DFT results

formula  case  method  result
gas-phase ligand-exchange TS for HfI4 + BCl3 → HfClI3 + BCl2I  singlet PES, step 2/2  ωB97X-D3(BJ)  Hf–I distance (bond broken in the reaction) 2.98 Å; Hf-I Mayer bond order (bond broken by the reaction) 0.49; B–Cl distance (bond broken in the reaction) 2.45 Å; B-Cl Mayer bond order (bond broken by the reaction) 0.33; Hf–Cl distance (bond formed in the reaction) 2.42 Å; Hf-Cl MBO (bond formed on reaction) 0.86
gas-phase formation of HfH4 and SiH3I from HfH3I and SiH4 via ligand exchange  -  ωB97X-D3(BJ)  reacting Hf-I bond length in reactant 1 2.66 Å; Hf-I Mayer BO (reacting bond, reactant 1) 1.17; q_Hirshfeld(Hf) in the first reactant 0.66 e; bond distance d(Si–H) (reactant 2, reacting bond) 1.48 Å; Mayer bond index for the Si-H bond that reacts in the second reactant 0.96; charge on the silicon centre in the second reactant by Hirshfeld partitioning 0.29 e
the transition state of the gas-phase protolysis HfI4 + (CH3)3CNH2 → Hf((CH3)3CNH)I3 + HI  singlet path  ωB97X-D3(BJ)  distance between the Hf and I atoms of the bond being broken 3.43 Å; Mayer bond order of the breaking Hf–I bond 0.29; distance between the H and N atoms of the bond being broken 1.84 Å; Mayer bond order of the breaking H–N bond 0.07; forming Hf–N bond length 2.03 Å; MBO(Hf···N) for the bond being formed 1.06